Simulation summary

Task: estimate the RPBE ΔSCF on r2SCAN+rVV10 geometries result for a surface N atom (bonded to 5 Ti, and to W of the adsorbate; level with the adsorbate-free surface's top heavy atom) beside intact adsorbed WCl5 on bare, unpassivated (100) TiN (adsorption density 0.86 nm⁻²) (remark: its lab check passed, but had no case like this).
Answer: E_B(N 1s) (E_F = 0, calibrated to one experimental line) 397.79 eV and E_B(N 1s) − E_B(substrate N 1s) 0.57 eV

Q: What does optB88-vdW//rev-vdW-DF2 give for the reaction H2O* → OH* + H* on Ir(111) precovered with 2.5 Me-amd per nm² (1.61 nm² cell, Me-amd: N,N'-dimethylacetamidinate) (remark: the same calculation in rev-vdW-DF2 missed its lab check on clean surfaces' barriers)?
A: The forward activation barrier from the adsorbed reactant is 0.86 eV, the transition-state energy relative to the separately adsorbed products is 0.59 eV and the E_TS relative to the gas-phase reactant is 0.24 eV.

Task: estimate the HSE06 ΔSCF on r2SCAN+rVV10 geometries result for a surface O atom (bonded to 2 Al, and to Cu of the adsorbate; accepting an H bond from O; 0.1 Å below the adsorbate-free surface's top heavy atom) beside the adsorbed product of the step O-H* + [Cu(iPr-amd)]2 → O-Cu2(iPr-amd)* + HiPr-amd (iPr-amd = N,N'-diisopropylacetamidinato) on hydroxylated α-Al2O3(0001) (15.3 bridging OH/nm²) (adsorption density 0.73 nm⁻²) (remark: its lab check passed, but had no case like this; the product may have lower forms).
Answer: binding energy E_b of the oxygen 1s level with respect to the vacuum level of the surface without adsorbates (calibrated to one measured line) 533.30 eV and E_B(O 1s) − E_B(substrate O 1s) -0.85 eV

Task: estimate the RPBE result for a 4-atom zinc cluster adsorbed on θ-TaN(0001) whose next N sites are all filled by NH (lowest-lying isomer found, unreacted with the support) (remark: the same calculation in r2SCAN+rVV10 missed its lab check; includes a change of depth between the clusters; a larger cell may hold a lower, longer shape; a cluster changed between flat and heaped in this method; an idealized termination).
Answer: ΔE for detaching one adatom to infinite separation on the surface 0.35 eV

Task: estimate the PBEsol ΔSCF on r2SCAN+rVV10 geometries result for a surface O atom (bonded to 2 Sn, and to Sn of the adsorbate; 0.7 Å below the adsorbate-free surface's top heavy atom) beside the adsorbed product of the step O-H* + O-Sn(NMe2)3* → (O)2Sn(NMe2)2* + HNMe2 (earlier: Sn(NMe2)4 binds at O-H and loses NMe2 as HNMe2) on rutile SnO2(110) hydroxylated to 4.7 terminal OH and 4.7 bridging OH per nm² (adsorption density 0.78 nm⁻²) (remark: its lab check passed, but had no case like this; the product may have lower forms).
Answer: binding energy E_b of the oxygen 1s level with respect to the vacuum level of the surface without adsorbates (calibrated to one measured line) 536.46 eV and E_B(O 1s) − E_B(substrate O 1s) 0.52 eV

Task: estimate the binary-encounter-Bethe (BEB) theory on G0W0 levels//ωB97X-D3(BJ) result for gaseous NHBr (name: bromohydridonitrogen) (remark: not checked against measurements).
Answer: electron energy at the peak of the ionisation cross section 70 eV

Task: estimate the r2SCAN on r2SCAN+rVV10 geometries result for an O atom (in CrHO3; bonded to Cr; one of 2 alike) of the adsorbed product of the step O-CrO2Cl* + H2O → O-CrO2(OH)* + HCl (earlier: CrO2Cl2 binds at O-H and loses Cl as HCl) on α-cristobalite SiO2(101) slab with single (Q3) silanols at a coverage of 4.9 nm⁻² (adsorption density 0.61 nm⁻²) (remark: the product may have lower forms; less sure, as electrons probably drifted into a level that the hole pulls down).
Answer: net Bader charge of the core-ionized oxygen atom, core-hole charge included -0.41 e and increase in the adsorbate's Bader electron population with the core hole (an overestimate of the charge transfer) 0.34

Task: estimate the LAK on r2SCAN geometries result for an O atom (neighbours Ga at 1.84 Å (which has 4 O), In at 2.08 Å (5 O), In at 2.14 Å (5 O); 3.66 Å from the defect) at an O vacancy (charge +2; the missing O was bonded to 1 In and 2 Ga; nearest metals Ga at 1.7 Å, Ga at 1.8 Å, In at 2.1 Å, Ga at 2.9 Å and Ga at 3.2 Å) in amorphous In-Ga oxide (In:Ga = 1:1) (remark: such values missed their lab check; a learned potential made the glass; includes a lasting rearrangement of the glass).
Answer: oxygen-17 quadrupolar coupling C_Q 5.32 MHz and EFG asymmetry parameter η 0.35

Q: What does DFT-r2SCAN give for a carbon interstitial defect in molybdenum mononitride (Pnma) (another low-energy site, C takes the site of one N and kicks it out, C with 6 Mo neighbors and 0.07 Å from the nearest ideal N site, host N off-lattice) (remark: rough, from a coarse k-mesh)?
A: The defect relaxation volume is 11.0 Å^3.

Q: What does B2GP-PLYP-D3(BJ)//ωB97X-D3(BJ) give for the gas-phase dissociative ionization e⁻ + Zr(OMe)4(PH3) → Zr(OMe)3(PH3) + OCH3⁺ (rearranged) + 2 e⁻ (remark: not checked against measurements)?
A: The 0 K thermochemical limit for the reaction is 12.02 eV.

Q: What does r2SCAN+rVV10 give for a shorted capacitor of polar (Pca21) Hf0.5Zr0.5O2 (001) between O-ended RuO2(100) electrodes (8 cation planes thick, ordered alloy, rutile RuO2 strained to fit the film, abrupt single-domain model, polarization counted from cubic fluorite, with 1 O added for each outermost cation at its top interface) (remark: not checked against measurements; carriers spilled into the film in r2SCAN+rVV10, so barriers and fields reflect a pinned band edge, not the interface)?
A: The top-electrode voltage at which both polarization states are equally stable (to first order) is 0.85 V.

Q: What does DFT-r2SCAN give for a nitrogen-for-oxygen substitution in ordered Hf0.5Zr0.5O2 (Pc) (O site, CN = 2 Hf + 1 Zr, ⟨d⟩ = 2.11 Å, M = 1 μB (q = +2) and 0 μB (q = +1), metastable geometry for q = +1) (remark: the host also self-traps holes; from an extrapolated curve; such barriers missed their lab check, and real ones can be far lower)?
A: The height of the crossing point above the initial-state minimum in the configuration coordinate diagram, hole capture at q = +1 is 0.01 eV.

Task: estimate the DFT-r2SCAN result for interstitial Ag at the perfect screw dislocation in CdTe (F-43m) (Burgers vector 1/2⟨110⟩, line along ⟨110⟩, core structure: shuffle set, in the middle of a six-membered ring, one defect per 18.5 Å of line).
Answer: nearest-neighbor distance of Ag in bulk, q = +1 2.89 Å and Löwdin atomic charge on Ag in the bulk (q = +1) 0.49 e

Task: estimate the r2SCAN ΔSCF result for the nitrogen–sulfur complex (N_P–S_P) in gallium(III) phosphide (charge +1, atom: N with 4 Ga at 2.02 to 2.08 Å, part of the defect) (remark: such values missed their lab check; one k-point can split like atoms by about 0.3 eV).
Answer: N 1s XPS chemical shift vs. N on the P site (q = 0) 0.35 eV, initial-state contribution to the N 1s core-level shift relative to substitutional N on the P site in charge state 0 0.35 eV and final-state component of the N 1s CLS (vs. N_P with q = 0) 0.00 eV

Task: estimate the HISS result for the V_GaH_3 complex near the Al2O3/GaN(0001) interface (distance from interface 1 3.4 Å, within GaN, (0001) Ga-face in contact with Al2O3) (remark: one site in one model; the defect moves or rebonds away from this site; includes a wider rearrangement of the stack; not checked against measurements).
Answer: energy of reaction for passivation, with the atomic chemical potential fixed by H2 molecules and E_F at the centre of the GaN band gap (negative if energy is released) -7.01 eV

Q: What does r2SCAN+rVV10 give for the reaction Al(PMe3)* + 3 F* → Al vacancy + AlF3(PMe3)(g) at a top Al atom (originally bonded to 6 F) on α-AlF3(01-12) at its sixfold-coordinated site (A = 1.92 nm² per surface cell) (remark: not checked against measurements; a state may be metastable)?
A: The desorption energy (E_des) of the etch product is 5.91 eV.